DFT results

m-HfO2 (001) slab in vacuum (P21/c, 6 cation layers), unpassivated slab, 2×1 in-plane supercell, 2 Sm in place of Hf and 1 missing O per 53 Å², dopants in the second cation plane | r2SCAN on r2SCAN+rVV10 geometries (remark: not checked against measurements; includes a move of the O vacancy to the surface) | Sm solution energy with bixbyite Sm2O3 as source and monoclinic HfO2 as sink 0.503 eV per Sm | change in vacuum-level offset upon doping (face nearer the dopants minus far face) -1.12 eV
vacuum-separated ZrO2 (100) slab containing 6 cation planes and constructed from the non-centrosymmetric orthorhombic structure (space group Pca2_1), c is the polar axis, 1×2 cell, bare, 2 Sm substituting Zr plus 1 missing O per 51 Å² cell, in the film's middle layers | r2SCAN on r2SCAN+rVV10 geometries (remark: not checked against measurements; the doped film is only metastable; includes a rearrangement of a face) | Sm solution energy with bixbyite Sm2O3 as source and monoclinic ZrO2 as sink 0.772 eV per Sm | absolute value of the change in the vacuum potential jump on dopant incorporation 0.36 eV
unsupported 6-cation-layer Hf0.5Zr0.5O2 (101) slab cleaved from the tetragonal P42/nmc phase, hkl in the 3.6 × 3.6 × 5.2 Å setting, alternating-plane Hf/Zr ordering, unpassivated, 2 Sm-substituted Hf sites and 1 O vacancy per 45 Å² cell, dopants in the second cation layer | one-shot HSE06 on r2SCAN+rVV10 orbitals and geometries (remark: not checked against measurements) | Sm solution energy with bixbyite Sm2O3 as source and monoclinic HfO2 as sink -0.749 eV per Sm